When an O vacancy (charge +1; the missing O was bonded to 3 In and 1 Ga; nearest metals Ga at 2.2 Å, In at 2.3 Å, In at 2.4 Å, In at 2.8 Å and In at 3.0 Å) in low-density amorphous InGaZnO4 (5.53 g/cm³) is calculated with HSE (remark: not checked against measurements; a learned potential made the glass), the energy relative to the mean of the two neighbouring charge states (positive if this form is never stable) is 1.35 eV.